Calculated properties

CdAs$_{4}$ (space group P2$_{1}$/c)
functional: hybrid DFT (HSE06)
remark: doubtful: it includes the strain energy of another functional's geometry
ΔE$_{f}$: -0.09 eV atom⁻¹

Sc$_{6}$Ag$_{5}$Bi (space group C2/m), Lu substitutional on Sc (next to 6 Ag, 2 Bi and 6 Sc), 1 in 12
functional: DFT (r2SCAN)
near-Fermi-level density of states (DOS, window half-width ≈ 0.4 eV): 0.856 states/eV per atom